DFT results

## NbW4Mo (C2/m), (100) surface, 11.7 Å film
r²SCAN results
surface energy: 3.66 J/m²

## orthorhombic LaIrZn(1 0 0) slab (Pnma), 10.6 Å thick layer
PET-OMAD-S (machine-learned potential) results
surface energy: 1.45 J/m²

## rhombohedral TlAsF6(11-20) slab (R-3), 11.3 Å thick layer
PBEsol results
surface energy: 0.07 J/m²

## tetragonal MgV2Ir3(1 0 1) slab (P4/mmm), 8.2 Å thick layer
HSE06 results
remark: doubtful: it includes the strain energy of another functional's geometry
surface energy: 2.38 J/m²

## hexagonal CoS(10-10) slab, 8.6 Å thick layer
LDA results
remark: doubtful: it includes the strain energy of another functional's geometry
surface energy: 0.83 J/m²

## theta-TaN(11-20) slab, 5.9 Å thick layer
r²SCAN results
surface energy: 3.35 J/m²

## InNiBi (F-43m), (110) surface, 6.7 Å film
optPBE-vdW results
remark: doubtful: it includes the strain energy of another functional's geometry
surface energy: 0.58 J/m²

## tetragonal ScHfIr2(1 0 0) slab (I4/mmm), 4.4 Å thick layer
PBEsol results
surface energy: 1.89 J/m²

## pyrite-type SiN2(1 1 0) slab, 7.9 Å thick layer
WC results
remark: doubtful: it includes the strain energy of another functional's geometry
surface energy: 4.85 J/m²

## Co2NiGa3 (P4/mmm), (110) surface, 3.9 Å film
HISS results
remark: doubtful: it includes the strain energy of another functional's geometry
surface energy: 0.38 J/m²

## MoIr2Al (P4/mmm), (110) surface, 8.0 Å film
LDA results
remark: doubtful: it includes the strain energy of another functional's geometry
surface energy: 3.18 J/m²

## Zn5Se2Te3 (Imm2), (100) surface, 6.3 Å film
PBEsol results
surface energy: 0.37 J/m²

## rhombohedral PtPd2Ge4(10-11) slab (R-3m), 13.5 Å thick layer
r2SCAN+SOC results
remark: doubtful: it includes the strain energy of another functional's geometry
surface energy: 0.82 J/m²

## hexagonal Na3Ba3PBi2(10-10) slab (P-62m), 21.7 Å thick layer
r2SCAN+SOC results
remark: doubtful: it includes the strain energy of another functional's geometry
surface energy: 0.60 J/m²

## monoclinic InGa3Al2P6(1 0 0) slab (C2), 11.7 Å thick layer
MACE-MPA-0 (machine-learned potential) results
surface energy: 0.73 J/m²

## monoclinic CuHgO2(0 1 0) slab (C2/m), 6.0 Å thick layer
r²SCAN results
surface energy: 1.42 J/m²

## rhombohedral Au2AgSn4(10-11) slab (R-3m), 7.8 Å thick layer
PBEsol results
remark: doubtful: this method may have relaxed the cell to another structure than the given one
surface energy: 0.59 J/m²

## hexagonal Zr6Ga2Al(10-10) slab (P-62m), 19.5 Å thick layer
PET-OMAD-S (machine-learned potential) results
surface energy: 1.73 J/m²

## rhombohedral Ag6Cu(11-20) slab (R-3), 11.2 Å thick layer
PBEsol results
surface energy: 1.25 J/m²

## monoclinic Ge5Te6(1 1 0) slab (C2/m), 11.6 Å thick layer
PBEsol results
surface energy: 0.26 J/m²

## monoclinic PtPdZn4(1 0 0) slab (C2/m), 12.2 Å thick layer
r²SCAN results
surface energy: 1.03 J/m²

## Li4SeO5 (C2/c), (001) surface, 15.5 Å film
HSE12s results
remark: doubtful: it includes the strain energy of another functional's geometry
surface energy: 0.63 J/m²

## CdSnZnO3 (P21/m), (010) surface, 6.6 Å film
LDA results
remark: doubtful: it includes the strain energy of another functional's geometry
surface energy: 0.94 J/m²

## rhombohedral GeSb2Se2Te2(10-11) slab (R-3m), 10.6 Å thick layer
r2SCAN+rVV10 results
remark: doubtful: it includes the strain energy of another functional's geometry
surface energy: 0.29 J/m²

## tetragonal Cu8Ge(1 0 0) slab (I4/mmm), 15.3 Å thick layer
LDA results
remark: doubtful: it includes the strain energy of another functional's geometry
surface energy: 1.82 J/m²

## SnAs (P63/mmc), (10-10) surface, 10.3 Å film
r2SCAN+D3(BJ) results
surface energy: 0.73 J/m²

## orthorhombic Pd5In2Ge(1 0 0) slab (Pbam), 8.4 Å thick layer
rev-vdW-DF2 results
remark: doubtful: it includes the strain energy of another functional's geometry
surface energy: 1.15 J/m²

## MgScNi (Cmcm), (001) surface, 7.5 Å film
r²SCAN results
surface energy: 1.39 J/m²

## tetragonal CoCu3Al4(1 1 0) slab (P4/mmm), 6.2 Å thick layer
PBEsol results
surface energy: 1.45 J/m²

## tetragonal Fe3Co2(0 0 1) slab (I4/mmm), 14.1 Å thick layer
PBEsol results
surface energy: 2.99 J/m²

## monoclinic TlFeS2(1 0 0) slab (C2/m), 15.1 Å thick layer
r2SCAN+rVV10 results
remark: not the ground state; doubtful
surface energy: 0.40 J/m²

## V5Se2S2 (C2/m), (001) surface, 19.3 Å film
LDA results
remark: doubtful: it includes the strain energy of another functional's geometry
surface energy: 0.94 J/m²